At the DFT-HSE06 level, AgAlTe2 (P-4m2) (temperature: 300) shows a BTE-predicted c-direction phonon thermal conductivity κph at 300 K in HSE06 of 2.39 W/m-K and a HSE06 gain in phonon thermal conductivity at 300 K on removing isotope scattering of 0.71 %. According to DFT-HSE06, AgZnGaTe3 (I-42d, tetragonal) (temperature: 300, grain: 20) has a BTE-predicted c-direction phonon thermal conductivity κph at 300 K in HSE06 of 2.55 W/m-K. According to DFT-HSE06, Cu2Al2SeS3 (C2, monoclinic) (temperature: 300) has a BTE-predicted c-direction phonon thermal conductivity κph at 300 K in HSE06 of 5.71 W/m-K. According to DFT-HSE06, Sr2La2O5 (Cmce, orthorhombic) (temperature: 300) has a BTE-predicted c-direction phonon thermal conductivity κph at 300 K in HSE06 of 2.05 W/m-K.